Calculated properties

## Hf2VRu (P4/mmm)
MACE-MPA-0 (machine-learned potential) results
lowest zone-centre optic mode frequency (negative when imaginary): 73.77 1/cm

## Hf2Si2PBr (P4mm), on the lattice of Hf2Si2PCl
PET-OMAD-S (machine-learned potential) results
C44: 103.6 GPa

## ordered YSc0.5Al0.5N2 (R3m)
r²SCAN results
CBM effective mass: 0.28 m₀

## AgGaSSe, ultrathin sheet, on the lattice of InGaSSe
PET-OMat-S (machine-learned potential) results
lowest zone-centre optic mode frequency (negative when imaginary): -30.74 1/cm

## Ni11Ge2Te4 (P4mm)
rVV10 results
unit-cell parameter a: 3.759 Å
c: 19.20 Å
density: 7.962 g/cc
average nearest-neighbor distance: 2.531 Å
distance from nickel to the closest atom in its first coordination shell: 2.516 Å
first-shell Ni bond distance (max.): 2.705 Å

## HfZrCN (R3m), -2.4% biaxial strain in the (10-10) plane
GGA-PBEsol results
c: 15.51 Å
density: 10.55 g/cc
average nearest-neighbor distance: 2.247 Å
distance from nitrogen to the closest atom in its first coordination shell: 2.240 Å
first-shell N bond distance (max.): 2.313 Å
strain perpendicular to the (10-10) plane: 1.423 %

## Fe (Fm-3m)
GGA-PBEsol results
remark: doubtful
incompressibility: 321 GPa
experiment: Fe (Im-3m): bulk modulus = 169.8 GPa (293 K, soft)

## ZrTa2IrSi4 (Pm)
LDA results
average DOS within approximately ±0.2 eV of the Fermi level: 0.490 states/eV per atom

## HfC (P63/mmc), at 10 GPa
r²SCAN results
volume: 12.7 Å³/atom

## ordered Hf0.75Zr0.25O2 (P-42m)
GGA-PBEsol results
volume: 10.9 Å³/atom

## Pb4C3Ge (Amm2), -3% biaxial strain in the (010) plane
LAK results
average DOS within approximately ±0.2 eV of the Fermi level: 0.174 states/eV per atom

## ordered In0.5GaAl0.5Se3 (R3)
GGA-PBEsol results
volume: 22.0 Å³/atom

## Nb5Co11 (P4mm)
MACE-MPA-0 (machine-learned potential) results
lowest zone-centre optic mode frequency (negative when imaginary): 72.08 1/cm

## CuAlTe2 (P3m1), at 4 GPa
LDA results
lowest zone-centre optic mode frequency (negative when imaginary): 18.43 1/cm

## Cs2SnPbI6 (P4/mmm)
LDA results
reciprocal of the direction-averaged inverse hole effective mass: 0.062 m₀

## TlYS2 (R-3m)
r²SCAN results
lowest zone-centre optic mode frequency (negative when imaginary): 47.23 1/cm

## ordered W0.25Mo0.75Te2 (Pmm2)
GGA-PBE results
calculated min. direct gap: 0.804 eV

## Al2MoO6 (P-31m)
PET-OMat-S (machine-learned potential) results
volume: 9.5 Å³/atom

## Tl2O, ultrathin sheet, -1.5% biaxial strain in its plane
GGA-PBE results
ionization energy: 4.75 eV

## ordered Ga0.75Al0.25P0.75As0.25 (Cm), -3% uniaxial strain along [010]
WC results
volume: 20.8 Å³/atom

## Zr3GeO8 (I-42m), +2.4% biaxial strain in the (001) plane, other dimensions held
GGA-PBEsol results
remark: doubtful
total energy per atom referenced to zero strain: 20.44 meV/atom

## spinel CuIr2S4, -4.5% biaxial strain in the (001) plane
GGA-PBE results
total energy per atom referenced to zero strain: 41.70 meV/atom
mean in-plane normal stress in the tension-positive convention: -8.730 GPa

## RuMnO4 (Cmmm)
RPBE results
remark: doubtful
average DOS within approximately ±0.2 eV of the Fermi level: 0.478 states/eV per atom
spin polarization around the Fermi energy: 28.45 %
highest spin magnetic moment among all atomic sites: 2.788 μB

## fluorite-type CrH2
r²SCAN results
remark: not the ground state; doubtful
longitudinal wave speed cL in a polycrystal: 6.309 km/s
polycrystalline transverse sound velocity: 3.858 km/s
Debye characteristic temperature from elastic data: 666.8 K